Computed values

Compound	Symmetry	experimental value	Functional	Result
MgSnCl6	R-3, #148	-	DFT (PBEsol)	density 3.160 g cm⁻³; mean nearest-neighbour distance 2.466 Å; a-axis lattice constant 6.194 Å; unit-cell parameter c 16.88 Å; ⟨dNN⟩ (Sn site, 6-fold coordination) 2.459 Å
GeSe2	I41/amd	GeSe2 (layered, α-GeS2 type, P21/c): density = 4.39 g/cm³	DFT (PBEsol)	density 6.098 g cm⁻³; mean nearest-neighbour distance 2.632 Å; a-axis lattice constant 5.426 Å; unit-cell parameter c 8.530 Å; ⟨dNN⟩ (Se site, 3-fold coordination) 2.717 Å
In2B5Sb7	R3m, #160	-	DFT (PBEsol)	density 6.281 g cm⁻³; mean nearest-neighbour distance 2.405 Å; a-axis lattice constant 3.664 Å; unit-cell parameter c 77.48 Å; ⟨dNN⟩ (B site, 4-fold coordination) 2.252 Å
NdHI2	P63/mmc, #194	-	rVV10	density 5.793 g cm⁻³; mean nearest-neighbour distance 2.814 Å; a-axis lattice constant 4.150 Å; unit-cell parameter c 15.34 Å; ⟨dNN⟩ (Nd site, 3-fold coordination) 2.396 Å
ordered Ba0.5Sr0.5Au2	Immm, #71	-	r2SCAN meta-GGA	density 10.40 g cm⁻³; mean nearest-neighbour distance 2.975 Å; a-axis lattice constant 4.749 Å; lattice parameter b 8.143 Å; unit-cell parameter c 8.365 Å; ⟨dNN⟩ (Au site, 3-fold coordination) 2.768 Å
Sr2CoAuC	P4/mmm	-	r2SCAN meta-GGA	density 6.811 g cm⁻³; mean nearest-neighbour distance 2.472 Å; a-axis lattice constant 5.470 Å; unit-cell parameter c 3.610 Å; ⟨dNN⟩ (C site, 2-fold coordination) 1.805 Å
Rb2PdCl4	P4/mmm, #123	a = 7.27 Å (tetragonal, X-ray diffraction)	DFT (PBEsol)	density 3.164 g cm⁻³; mean nearest-neighbour distance 2.594 Å; a-axis lattice constant 7.144 Å; unit-cell parameter c 4.311 Å; ⟨dNN⟩ (Rb site, 8-fold coordination) 3.328 Å
IrRhAgGa	F-43m, #216	-	r2SCAN meta-GGA	density 13.41 g cm⁻³; mean nearest-neighbour distance 2.669 Å; a-axis lattice constant 6.164 Å; ⟨dNN⟩ (Ag site, 8-fold coordination) 2.669 Å